DFT results

formula; system; theory; remark; result
bare Ir(111) surface; ordered monolayer of the alkyne C10H18 (R-C≡CH → RCC* + ½ H2, R = octyl), molecular coverage 3.93 nm⁻², 1 per periodic cell; rev-vdW-DF2; not checked against measurements; Φ_bare 5.78 eV
alpha-aluminium oxide; palladium-on-aluminum substitution, q = 0, S = 1/2, approximately C1 symmetry; DD-PBE0 on HSE06 geometries; -; "combined contribution of all aluminum atoms to the net spin magnetisation 0.00 electrons; combined contribution of all oxygen atoms to the net spin magnetisation 0.36 electrons; combined contribution of all palladium atoms to the net spin magnetisation 0.64 electrons"
non-crystalline HfAl2O5; reaction Hf-O + H2 → Hf-H + H-O of one molecule with one Hf-O bond, one site picked for a low TS, d(Hf–O) = 2.09 Å, CN(attacked Hf) = 6 O, CN(leaving O) = 2 Al + 1 Hf, angles to the bond at O = 99°, 111°; transition-state theory on r2SCAN+rVV10; "not checked against measurements; a learned potential made the glass; other bonds change too; the search is unsure in glasses with a metal; includes the molecule's move from another atom, where it may react more easily; rough, as the saddle's unstable mode wasn't resolved; the attacked bond doesn't fully break; no tunnelling or back reaction"; "log₁₀ k (k in s⁻¹, from the reactant complex, 400 °C) 8.2; log₁₀ k (k in s⁻¹, from the reactant complex, 900 °C) 9.7"
surface-hydroxylated bixbyite-structured Y2O3(111) bearing 3.1 bridge-bonded OH per nm²; "C atom (in C5HF6O2; bonded to O and 2 C; one of 2 alike) of reacted hexafluoroacetylacetone (enol) (split into C5HF6O2 (on Y) and H (on O)), adsorbate coverage of 0.52 per nm²"; r2SCAN ΔSCF on r2SCAN+rVV10 geometries; "not checked against measurements; other products may be lower"; initial-state part of the C 1s shift (relative to C bonded to O and 2 C in gaseous Hhfac, a mean over 2 such atoms) -1.15 eV
TiN(001)/amorphous SiO2/TiN(001) with an excess of 1.7 O atoms nm⁻²; "O atom (bonded to 2 Si at 1.64 to 1.75 Å and 1 Ti at 2.18 Å; 3.3 Å from the defect's centre; 2.1 Å into the amorphous SiO2 from the electrode's outer plane) at F on O's site (2.0 Å into the amorphous SiO2 from the electrode's outer plane) in a stack"; r2SCAN; one small model of the interface; "topological (Bader) charge of O in the ground state -1.67 e; change in the atom's electron count on creating its core hole, for bands within about 1 eV of the Fermi level 0.00"
cobalt disilicide (CoSi2); (5 9 7) surface plane, fluorite-type, no reconstruction, stepped surface with (111) terraces ending in a full Si-Co-Si layer, edge termination ranked third in stability by PBEsol at the midpoint of the chemical potential range, minimum coordination number 4 (on Co), Si-deficient by 1 atom per period with respect to the crystal and its terraces; LDA on rescaled PBEsol geometries; not checked against measurements; work function 4.99 eV
amorphous HfO2 with 6.7 OH per nm²; "band of the bend of OH bonded to two Hf (the 5th highest in wavenumber of 6 such; one mode per cell), 1.2 nm² cell"; PBEsol; "not checked against measurements; one small patch, and a learned potential made the glass; rough, from few k-points"; I_IR per cell (in-plane, x + y) 84 km/mol
Ru(acac)2(CO)2 adsorbed on Al/Ru-terminated RuAl(110); acac: acetylacetonate; r2SCAN+rVV10//rev-vdW-DF2; "the same calculation in rev-vdW-DF2 missed its lab check; the slab's lower magnetic state isn't used"; "surface binding energy of the adsorbate, E_b (negative if bound) -3.69 eV; formation energy taking Ru(s), CH4(g), H2O(g) and H2(g) as the reference states 12.51 eV"